Calculated properties

According to r2SCAN+rVV10, the rock salt DySb (100) surface (outermost layer DySb, subsurface DySb) has a work function φ of 4.17 eV.
According to r2SCAN meta-GGA, the CoBe5 (110) surface (F-43m) (outermost layer 2 Be, subsurface CoBe3) has a work function φ of 4.30 eV.